Calculated properties

Crystal, Symmetry, Method, Result
K3Si5B11, Cm, r2SCAN+rVV10, calculated bandgap energy 2.35 eV
orthorhombic SnCsF3, Pmmn, rev-vdW-DF2, net magnetization 0.00 Bohr magnetons per atom